MgAl3 in Cmmm was studied in PET-OMat-S (machine-learned potential), where its lowest ω_opt(Γ) (< 0 if imaginary) equals 91.31 cm⁻¹.
LuScO3 in R3m ([0001] axis strained uniaxially by -1.5%) was studied in PET-OMat-S (machine-learned potential), where its lowest ω_opt(Γ) (< 0 if imaginary) equals 118.7 cm⁻¹.
In2GaAlO6 in Cm was studied in MACE-MPA-0 (machine-learned potential), where its lowest ω_opt(Γ) (< 0 if imaginary) equals 63.53 cm⁻¹.
Al4P3As in I-42m (-1% biaxial strain in the (001) plane) was studied in PBEsol, where its lowest ω_opt(Γ) (< 0 if imaginary) equals 117.2 cm⁻¹, its average ε_∞ equals 8.605 and its zero-frequency electronic refractive index (directional average) equals 2.933.
Within MACE-MPA-0 (machine-learned potential), CaZnCo2Al8 in Cmmm is found to have a lowest ω_opt(Γ) (< 0 if imaginary) of 62.71 cm⁻¹.
Within PBE, LuF3 in P-3m1 ((0001)-plane biaxial strain: +2.4%) (remark: doubtful) is found to have a lowest ω_opt(Γ) (< 0 if imaginary) of 109.6 cm⁻¹.
YLuTa2O8 in P2 was studied in MACE-MPA-0 (machine-learned potential), where its lowest ω_opt(Γ) (< 0 if imaginary) equals 56.74 cm⁻¹.
InS in P-6m2 was studied in PBE+D3(BJ), where its lowest ω_opt(Γ) (< 0 if imaginary) equals 21.81 cm⁻¹.
α-quartz GeO2 in P3221 (at 3 GPa) was studied in rigid-ion Morse (force field), where its lowest ω_opt(Γ) (< 0 if imaginary) equals 146.4 cm⁻¹.
Within EAM (force field), Ti3Pt2CuAl6 in Imm2 is found to have a lowest ω_opt(Γ) (< 0 if imaginary) of 52.60 cm⁻¹.
NiO in P42/mmc ([100] axis strained uniaxially by -1%) was studied in LDA, where its lowest ω_opt(Γ) (< 0 if imaginary) equals 224.2 cm⁻¹.
delafossite ScCuO2 in R-3m ([0001] axis strained uniaxially by +2.4%) was studied in PBEsol, where its lowest ω_opt(Γ) (< 0 if imaginary) equals 136.5 cm⁻¹, its average ε_∞ equals 6.093, its zero-frequency electronic refractive index (directional average) equals 2.468 and its birefringence Δn (n_e − n_o) equals -0.147.
Within PBEsol, 2H-SiC in P63mc ((11-20)-plane biaxial strain: +1%) is found to have a lowest ω_opt(Γ) (< 0 if imaginary) of 251.8 cm⁻¹.
Within PBE+D3(BJ), SnPbO2 in P4mm is found to have a lowest ω_opt(Γ) (< 0 if imaginary) of 97.27 cm⁻¹.
CsAsF6 in R-3 (on the lattice of CsSbF6) was studied in PBEsol (remark: doubtful), where its lowest ω_opt(Γ) (< 0 if imaginary) equals 55.50 cm⁻¹.
Within PBEsol, α-quartz SiO2 is found to have a lowest ω_opt(Γ) (< 0 if imaginary) of 121.3 cm⁻¹ and an average ε_∞ of 2.481. When it is measured, the electronic permittivity is 2.4 (α-quartz).
Within Stillinger-Weber (force field), a sheet of MoSe2 (+0.5% biaxial strain in its plane) is found to have a lowest ω_opt(Γ) (< 0 if imaginary) of 166.6 cm⁻¹.
ordered Sc0.8Ga0.2N in R-3m was studied in MACE-MPA-0 (machine-learned potential), where its lowest ω_opt(Γ) (< 0 if imaginary) equals 91.47 cm⁻¹.
ordered AlP0.5Sb0.5 in P-4m2 (+2.4% [100] uniaxial strain, lateral dimensions fixed) was studied in PET-OMat-S (machine-learned potential), where its lowest ω_opt(Γ) (< 0 if imaginary) equals 99.18 cm⁻¹.
Within SevenNet-l3i5 (machine-learned potential), ZrN in P63/mmc (-3% [1-100] uniaxial strain, lateral dimensions fixed) is found to have a lowest ω_opt(Γ) (< 0 if imaginary) of 175.7 cm⁻¹.
SnSi3C2Ge2 in P3m1 was studied in PET-MAD-S 1.6 (machine-learned potential), where its lowest ω_opt(Γ) (< 0 if imaginary) equals 61.91 cm⁻¹.
ScGaO3 in R32 ((0001)-plane biaxial strain: -1.2%) was studied in PBE, where its lowest ω_opt(Γ) (< 0 if imaginary) equals 160.6 cm⁻¹.
Within LDA, trigonal Mg3Bi2 is found to have a lowest ω_opt(Γ) (< 0 if imaginary) of 54.63 cm⁻¹.
hexagonal LaBr3 in P63/m was studied in revPBE+D3, where its lowest ω_opt(Γ) (< 0 if imaginary) equals 73.85 cm⁻¹.
C-type Sc2O3 was studied in PET-MAD-S 1.6 (machine-learned potential), where its lowest ω_opt(Γ) (< 0 if imaginary) equals 161.0 cm⁻¹.
Within PBE+D3(BJ), PtS2 in P-3m1 is found to have a lowest ω_opt(Γ) (< 0 if imaginary) of 295.2 cm⁻¹.
Li2VNbO6 in R-3 was studied in SevenNet-l3i5 (machine-learned potential), where its lowest ω_opt(Γ) (< 0 if imaginary) equals -237.1 cm⁻¹.
Within PBE, BaTiO3 in Amm2 is found to have a lowest ω_opt(Γ) (< 0 if imaginary) of -48.87 cm⁻¹.
Rb2PbSnBr6 in P4/mmm was studied in PET-OMat-S+D3(BJ) (machine-learned potential), where its lowest ω_opt(Γ) (< 0 if imaginary) equals -26.02 cm⁻¹.
Within PET-MAD-S 1.6 (machine-learned potential), ordered In0.5Sc0.5N in Pna21 is found to have a lowest ω_opt(Γ) (< 0 if imaginary) of 100.5 cm⁻¹.
Within GFN1-xTB (tight binding), ordered Sn0.125Si0.375Ge0.5 in I-42m (+2.4% shear deformation between [001] and [110]) is found to have a lowest ω_opt(Γ) (< 0 if imaginary) of 59.27 cm⁻¹.
Within MACE-MPA-0+D3(BJ) (machine-learned potential), ordered WSe1.25Te0.75 in Cm is found to have a lowest ω_opt(Γ) (< 0 if imaginary) of 21.73 cm⁻¹.